wurtzite gallium nitride in P63mc, vacancy-Si pair (v_Ga–Si_Ga), charge -1, spin 1/2, about C1 symmetry, nucleus: Ga with 4 N at 1.94 to 1.96 Å, 4.74 Å from the atom with the most spin by hybrid DFT (HSE06) (remark: the isotropic part lacks core polarization) → Fermi contact term for ⁶⁹Ga 7.61 MHz, Ga-69 dipolar hyperfine constant A_dip (A∥ = A_iso + 2A_dip) 1.91 MHz